Calculated properties

We ran one-shot HSE06 on r2SCAN+rVV10 orbitals and geometries on an m-HfO2 (-111) slab in vacuum (P21/c, 5 cation layers) (each surface carrying 6 added H2O per 44 Å²) (remark: not checked against measurements; some molecules are loosely bound and turn easily; sensitive to the arrangement of H) and found that its IE shift vs. bare film (from bulk E_v, avg. of both faces) is -1.73 eV.
When a Ga vacancy near the Si3N4 interface on both polar faces of Al0.25Ga0.75N (Al0.25Ga0.75N (000-1) N-face against Si3N4, interface 2, 3.9 Å into Al0.25Ga0.75N, site bonded to 4 N) is calculated with HISS (remark: one site in one model; the defect moves or rebonds away from this site; not converged with the cell's size; the same calculation in HSE06 missed its lab check), the defect transition level (-2/-3) above E_V of Al0.25Ga0.75N is 3.08 eV.
We ran r2SCAN on r2SCAN+rVV10 geometries on a Cl atom (bonded to 3 Ag of the surface) of the adsorbed product of the step TiCl4 → TiCl3* + Cl* on clean (111) surface of silver (coverage = 0.87/nm2) (remark: the product may have lower forms) and found that its ground-state q_Bader(Cl) is -0.56 e, its Bader charge of Cl with the core hole (hole charge included) is -0.01 e and its number of electrons gained by the adsorbate on core-hole formation from Bader analysis, which overestimates the charge transfer is 0.54.
We ran HSE06 on an oxygen interstitial adjacent to a substitutional tellurium dopant in diamond cubic Si (charge +1, spin 1/2, about Cs symmetry, nucleus: Si with 3 Si at 2.32 to 2.35 Å and 1 Te at 2.68 Å, with the most spin, mean of 2 alike) (remark: probably depends on the cell's size; the isotropic part lacks core polarization) and found that its A_iso(²⁹Si) is -28.0 MHz and its anisotropic ²⁹Si hyperfine constant b (A∥ = a + 2b) is -13.4 MHz.
When a hydrogen interstitial adjacent to a vacant oxygen site in zircon-type ZrSiO4 (charge 0, spin 1/2, about Cs symmetry, nucleus: Zr with 7 O at 2.09 to 2.30 Å and 1 H at 2.36 Å, 3.76 Å from the atom with the most spin) is calculated with r2SCAN on HSE06 geometries (remark: hardly checked against measurements for such a metal; this charge is never the stable one; much of the isotropic part may be the PAW potential's error; the isotropic part is numerically unsure by about 3 MHz; the orbital term is left out, and may be large; the isotropic part lacks core polarization; in a test radical the isotropic part was over 25% off the all-electron value), the ⁹¹Zr isotropic hyperfine coupling constant is 12.6 MHz.
When SiCl4 adsorbed on the silicon-terminated (112) face of tetragonal WSi2 already covered with 18.5 tungsten atoms per square nanometer (cell cross-section 1.24 nm^2) is calculated with RPBE//rev-vdW-DF2 (remark: the same calculation in rev-vdW-DF2 missed its lab check on clean surfaces; an adsorbed state may be short-lived; it may split as it lands; the layer is metastable), the E_ads (negative if bound) is -0.41 eV.
We ran r2SCAN+rVV10 with HSE06 band edges on a substitutional tungsten impurity at the magnesium site in CdMg3Te4 in P-43m (ordered alloy, under the most favorable growth conditions for the defect, Δμ_W = 0 eV and Δμ_Mg = -1.89 eV relative to the elemental phases) (remark: an unsure finite-size correction; not checked against measurements) and found that its defect formation energy ΔH_D,q (q = +4, E_F = E_V) is 1.96 eV and its defect formation energy ΔH_D,q (q = +3, E_F = E_V) is 1.39 eV.
When a substitutional chlorine impurity at the nitrogen site in w-AlN (total magnetic moment 1 μB for q = +1 and 0 μB for q = 0, metastable configuration at q = 0) is calculated with HSE06, the generalized coordinate change ΔQ, charge states +1/0 is 1.47 amu^½ Å and the ΔR_max between charge states +1 and 0 is 0.13 angstrom.